DFT results

Crystal	Space group	Functional	Remark	D<sub>calc</sub> [g/cc]
V<sub>2</sub>NiSi	P4/mmm	r2SCAN	elastically unstable	6.43
DyFeGe<sub>2</sub>O<sub>7</sub>	C2/m	r2SCAN+U	elastically unstable	5.81